Calculated properties

| Crystal | Symmetry | System | Theory | Remark | Result |
|---|---|---|---|---|---|
| WHfO4 | Pmmm | - | AM05 | - | density of states within about 0.4 eV of the Fermi level 0.496 states/eV per atom |
| cubic As4 Sc3 Th1 | Pm$\bar{3}$m, cubic | $\mathrm{Sn_{As}}$ (next to 6 Sc), 12.5% Sn-doped | r²SCAN+SOC | - | density of states within about 0.4 eV of the Fermi level 0.258 states/eV per atom |
| tetragonal Al5 Ni1 Pt2 Ru2 | P4mm, tetragonal | neutral $\mathrm{V_{Pt}}$ (next to 8 Al, 5 Pt and 1 Ru), supercell size: 40 atoms | PBEsol | - | density of states within about 0.4 eV of the Fermi level 0.444 states/eV per atom |
| Si3C | R3m | - | r2SCAN | - | density of states within about 0.4 eV of the Fermi level 0.155 states/eV per atom |
| cubic platinum (Pt) | Fm$\bar{3}$m, cubic | $\mathrm{Mn_{Pt}}$, substitution level 1/27 | PBE | doubtful | density of states within about 0.4 eV of the Fermi level 1.362 states/eV per atom; spin polarisation near the Fermi level 4.58 % |
| orthorhombic Si1 Yb1 | Cmcm, orthorhombic | neutral $\mathrm{O_{i}}$, supercell size: 32 atoms | PBEsol | - | density of states within about 0.4 eV of the Fermi level 0.340 states/eV per atom |
| rhombohedral Li7 Si4 Zn1 | R$\bar{3}$m, rhombohedral | two solute atoms far from each other | PBEsol | - | density of states within about 0.4 eV of the Fermi level 0.203 states/eV per atom |
| orthorhombic Ag6 Al1 Sn1 | Pmm2, orthorhombic | - | r2SCAN | - | density of states within about 0.4 eV of the Fermi level 0.279 states/eV per atom |
| HfNbO4 | P-4m2 | La substituting for Hf, 1 in 4 | PBEsol | - | density of states within about 0.4 eV of the Fermi level 0.224 states/eV per atom |
| trigonal Hf1 Ti2 W8 Zr1 | P3m1, trigonal | neutral $\mathrm{V_{Ti}}$ (next to 1 Hf, 3 Ti and 12 W), supercell size: 36 atoms | PBE | - | density of states within about 0.4 eV of the Fermi level 0.737 states/eV per atom |
| B2 cobalt aluminide | Pm$\bar{3}$m, cubic | - | LDA | - | density of states within about 0.4 eV of the Fermi level 0.448 states/eV per atom |
| fcc ruthenium metal | - | $\mathrm{Al_{Ru}}$, substitution level 1/27 | PBEsol | - | density of states within about 0.4 eV of the Fermi level 1.071 states/eV per atom |